DFT results

With DFT (r2SCAN), we obtain for tetragonal Cl1 F5 Tl2 V1 [I4mm] a ρ of 5.819 g/cc, a mean NN distance of 2.177 Å, a lattice constant a of 6.340 Å, a unit-cell edge length c of 8.379 Å, a mean nearest-neighbour distance of F of 1.845 Å and a mean nearest-neighbour distance of Cl of 2.352 Å.